PBEsol+DMFT at 600 K with a fixed double counting, paramagnetic gives hexagonal Mn3Sn in P63/mmc an energy gap from paramagnetic DMFT of 0.0 eV, a maximum DMFT instantaneous local moment √⟨m_z²⟩ of 3.62 μ_B and a largest long-lived local moment along one axis in paramagnetic DMFT of 3.50 μ_B. In the lab, it shows a band gap of 0 eV (a metal, no gap).

PBEsol+DMFT at 600 K with a fixed double counting, paramagnetic gives C36 Co₂Ti an energy gap from paramagnetic DMFT of 0.0 eV, a DMFT mass renormalization of 1.44, a Sommerfeld constant per formula unit calculated within DMFT of 16.9 mJ/(mol K²), a maximum DMFT instantaneous local moment √⟨m_z²⟩ of 1.64 μ_B and a largest long-lived local moment along one axis in paramagnetic DMFT of 0.28 μ_B.